DFT results

[PBE0-D3(BJ) on r²SCAN+rVV10 geometries] amorphous phase of SiO2, one He atom, at the bottleneck of one simulation cell, within a ring of 9 Si and 9 O, centered 2.24 Å from the nearest atom of the unperturbed glass, shortest contact He···O 2.34 Å (remark: not checked against measurements; a learned potential made the glass): energy barrier for permeation from the gas phase to the highest saddle point on the most favourable path through the glass = 0.19 eV, migration energy Em (deepest site to the peak of the lowest-barrier path across the glass) = 0.23 eV
[r²SCAN on r²SCAN+rVV10 geometries] organosilicate glass (SiCOH) with two methyl groups to three Si (modelled as Si27C18O45H54), one NO molecule (remark: not checked against measurements; the glass is a bond-switching model; the search can miss sites where the gas takes an electron or reacts; in some cells one of the path's saddles is unconfirmed, so the barrier may be too low, or the top is approximate, as no saddle converged, or what the saddle joins is unconfirmed): overall permeation barrier along the optimal minimum-energy path (MEP) through the glass, referenced to the isolated gas species (5-cell median) = 0.24 eV
[rev-vdW-DF2 on r²SCAN+rVV10 geometries] amorphous SiBCN with 8% H (modelled as Si28B24N54C8H10), one H2 molecule (remark: not checked against measurements; the glass is a bond-switching model; for the intact gas, which may also react with the glass): overall permeation barrier along the optimal minimum-energy path (MEP) through the glass, referenced to the isolated gas species (5-cell median) = 0.43 eV, median of ETS − E_min for diffusion over 5 cells (TS: highest point of the easiest path through the glass, min: lowest-energy site) = 0.60 eV
[r²SCAN on r²SCAN+rVV10 geometries] amorphous sp²-bonded BN, one H2 molecule (remark: not checked against measurements; the glass is a bond-switching model; for the intact gas, which may also react with the glass; in some cells the gas reacts beyond the saddle): overall permeation barrier along the optimal minimum-energy path (MEP) through the glass, referenced to the isolated gas species (5-cell median) = 1.48 eV, median of ETS − E_min for diffusion over 5 cells (TS: highest point of the easiest path through the glass, min: lowest-energy site) = 1.55 eV
[r²SCAN on r²SCAN+rVV10 geometries] amorphous phase of Ta2O5, one H2 molecule, at the bottleneck of one simulation cell, within a ring of 5 Ta and 5 O, centered 1.69 Å from the nearest atom of the unperturbed glass, shortest contact H···O 1.92 Å (remark: not checked against measurements; a learned potential made the glass): energy barrier for permeation from the gas phase to the highest saddle point on the most favourable path through the glass = 1.62 eV, migration energy Em (deepest site to the peak of the lowest-barrier path across the glass) = 1.44 eV
[r²SCAN+rVV10] FSG (SiOF) with 7 at.% F (modeled as Si36F8O68), one Ne atom, at the migration bottleneck of one glass model, centred 2.44 Å from the nearest atom before gas insertion, tightest contact 2.61 Å from guest Ne to host F (remark: not checked against measurements; the glass is a bond-switching model; the top is approximate, as no saddle converged): energy barrier for permeation from the gas phase to the highest saddle point on the most favourable path through the glass = -0.03 eV, migration energy Em (deepest site to the peak of the lowest-barrier path across the glass) = 0.12 eV, change in the permeation barrier due to zero-point motion = 0.02 eV
[rev-vdW-DF2 on r²SCAN+rVV10 geometries] OSG (SiCOH) with one methyl group per three Si atoms (modeled as Si30C10O55H30), one H2O molecule (remark: not checked against measurements; the glass is a bond-switching model; in some cells one of the path's saddles is unconfirmed, so the barrier may be too low, or a lower path may be missing): overall permeation barrier along the optimal minimum-energy path (MEP) through the glass, referenced to the isolated gas species (5-cell median) = 0.07 eV, median of ETS − E_min for diffusion over 5 cells (TS: highest point of the easiest path through the glass, min: lowest-energy site) = 0.55 eV
[PBE0-D3(BJ) on r²SCAN+rVV10 geometries] amorphous SiN:H network in which H makes up 20% of the atoms (Si44N62H26 cell), one Ar atom, bottleneck site of one supercell, within a ring formed by 8 Si and 8 N atoms, centred 1.36 Å from the closest atom of the undistorted network, shortest contact Ar···H = 2.22 Å (remark: not checked against measurements; the glass is a bond-switching model): energy barrier for permeation from the gas phase to the highest saddle point on the most favourable path through the glass = 2.48 eV, migration energy Em (deepest site to the peak of the lowest-barrier path across the glass) = 2.27 eV
[rev-vdW-DF2 on r²SCAN+rVV10 geometries] Si28B6P4O75 glass (a borophosphosilicate with Si, B and P in the atomic proportions 14:3:2), one Ar atom, at the diffusion bottleneck of one supercell, ring containing 5 Si, 1 B, 1 P and 7 O, centred 2.04 Å from the nearest atom of the undistorted network, closest approach Ar···O 2.60 Å (remark: not checked against measurements; the glass is a bond-switching model): energy barrier for permeation from the gas phase to the highest saddle point on the most favourable path through the glass = 1.08 eV, migration energy Em (deepest site to the peak of the lowest-barrier path across the glass) = 1.23 eV
[r²SCAN+rVV10] hydrogenated amorphous carbon (a-C:H) with 36% H (modelled as C96H54), one CO2 molecule (remark: not checked against measurements; the glass is a bond-switching model; for the intact gas, which may also react with the glass): overall permeation barrier along the optimal minimum-energy path (MEP) through the glass, referenced to the isolated gas species (5-cell median) = 1.83 eV, permeation activation energy EP including zero-point energy (highest point of the easiest path across the glass, gas-phase reference, 5-cell median) = 1.88 eV, median of ETS − E_min for diffusion over 5 cells (TS: highest point of the easiest path through the glass, min: lowest-energy site) = 1.90 eV, migration energy Em including zero-point energy (highest point of the easiest path across the glass, relative to the most stable site, 5-cell median) = 1.90 eV